Crystal  Space group  System  Functional  Result  measured
copper scandium aluminum telluride (CuSc4AlTe8)  P-42m, no. 111  at the lattice parameters of CuIn4AlTe8  HSEsol  calculated smallest direct gap 1.645 eV  -
wurtzite magnesium selenide  -  ε_biax = -1% in the (0001) plane  GW (G₀W₀@r²SCAN)  calculated smallest direct gap 4.570 eV  unstrained MgSe (zinc blende, F-43m): band gap = 4.05 eV (300 K)
ordered Cd0.25Hg0.75O  Pm, no. 6  ε_biax = +1% in the (010) plane  HSE06+D3(BJ)  calculated smallest direct gap 2.204 eV; strain energy 1.443 meV per atom; mean in-plane stress σ∥ (positive = tensile) 1.475 GPa  -
MgTeO4  I-4  -  SCAN  calculated smallest direct gap 3.773 eV  -
NaBaSF  P4/nmm  -  optB88-vdW  calculated smallest direct gap 3.287 eV  -
LiNaTeO4  I-4, no. 82  ε_[110] = +0.8%, uniaxial  evGW0@r²SCAN  calculated smallest direct gap 7.067 eV  -
SrCa3S4  P4/mmm  -0.75% uniaxial strain along [110]  DD-r²SCANH  calculated smallest direct gap 4.168 eV  -
zirconium titanium nickel silicide (ZrTi2Ni3Si3)  P3m1, no. 156  -  HSE06  calculated smallest direct gap 1.430 eV  -